* bare (111) face of Cu$_2$O, surface Cu atom (bonded to O, and to N of the adsorbate; 0.3 Å below the adsorbate-free surface's top heavy atom) beside intact adsorbed SiMe3(NMe2), 0.81 nm⁻² coverage: r²SCAN ΔSCF on r²SCAN+rVV10 geometries (remark: its lab check passed, but had no case like this; another termination may be more stable; the surface is metastable, as it has a lower form; its calibration, in a metal, may not carry over; less sure for a transition metal in a compound) E$_B$(Cu 2p3/2) (adsorbate-free surface E$_{vac}$ = 0, calibrated to one experimental line) 937.74 eV
* clean (110) surface of tungsten, Cu atom (in C5H7CuO2; bonded to 2 O, and to 2 W of the surface) of the adsorbed product of the step Cu(acac)2 → Cu(acac)* + acac*, 0.88 nm⁻² coverage: RPBE ΔSCF on r²SCAN+rVV10 geometries (remark: its lab check passed, but had no case like this; its calibration, in a metal, may not carry over; the product may have lower forms; less sure for a transition metal in a compound) binding energy of the Cu 2p3/2 photoemission line (zero at the Fermi level, calibrated using one measured line) 932.48 eV
* bare Cu(111), surface Cu atom (bonded to 9 Cu, and to Al of the adsorbate; level with the adsorbate-free surface's top heavy atom) beside intact adsorbed AlH3(NMe3), coverage 1.14 per nm²: RPBE ΔSCF on r²SCAN+rVV10 geometries (remark: its lab check passed, but had no case like this; at best metastable, as a reacted form is lower) binding energy of the Cu 2p3/2 photoemission line (zero at the Fermi level, calibrated using one measured line) 932.72 eV, Cu 2p3/2 chemical shift referenced to the substrate's own Cu 2p3/2 line -0.09 eV
* α-cristobalite SiO$_2$ (101) with silanol number α$_{OH}$ = 4.9 nm⁻² (single silanols), Cu atom (in C5H7CuO2; bonded to 2 O, and to O of the surface) of the adsorbed product of the step O-H* + Cu(acac)2 → O-Cu(acac)* + Hacac, 0.61 nm⁻² coverage: PBEsol ΔSCF on r²SCAN+rVV10 geometries (remark: its lab check passed, but had no case like this; its calibration, in a metal, may not carry over; the product may have lower forms; less sure, as electrons probably drifted into a level that the hole pulls down; about the mean of a spin-split line; less sure for a transition metal in a compound) E$_B$(Cu 2p3/2) (adsorbate-free surface E$_{vac}$ = 0, calibrated to one experimental line) 939.10 eV
* clean (111) surface of rhodium, Cu atom (in C5H7CuO2; bonded to 2 O, and to 3 Rh of the surface) of the adsorbed product of the step Cu(acac)2 → Cu(acac)* + acac*, 1.01 nm⁻² coverage: PBEsol ΔSCF on r²SCAN+rVV10 geometries (remark: its lab check passed, but had no case like this; its calibration, in a metal, may not carry over; the product may have lower forms; less sure for a transition metal in a compound) binding energy of the Cu 2p3/2 photoemission line (zero at the Fermi level, calibrated using one measured line) 931.60 eV